{"compound": "hcp rhenium", "system": "+1.6% strain along the [1-100] axis, no transverse cell relaxation", "method": "EAM (force field)", "remark": "without LO-TO splitting", "highest Γ-point phonon frequency [cm^-1]": 246}
{"compound": "TcOsO6", "space_group": "P4/mmm", "system": "at 8 gigapascals", "method": "GGA-PBEsol", "remark": "doubtful", "longest center-to-vertex distance in the Os coordination polyhedron [Å]": 1.840}
{"compound": "Ga4MnO7", "space_group": "Cmcm", "method": "r²SCAN", "highest spin magnetic moment among all atomic sites [μ_B]": 4.560}
{"compound": "bcc lanthanum", "method": "GGA-PBE", "near-Fermi-level density of states (DOS, window half-width ≈ 0.2 eV) [states/eV per atom]": 2.753, "⟨vF⟩ [10⁵ m/s]": 3.049}